Computed values

Crystal; System; Method; Remark; Result
gaseous In(OEt); name: ethoxoindium; ωB97M-V//ωB97X-D3(BJ); not checked against measurements; "vertical ionization potential 8.62 eV; adiabatic IE 8.18 eV; EA (adiabatic) 0.15 eV; VDE (anion) 0.21 eV"
gaseous Zn(NH2); name: amidozinc; B2GP-PLYP-D3(BJ)//ωB97X-D3(BJ); not checked against measurements; "vertical ionization potential 8.00 eV; adiabatic IE 7.96 eV; vertical electron affinity (VEA) 1.07 eV; EA (adiabatic) 1.17 eV; VDE (anion) 1.25 eV"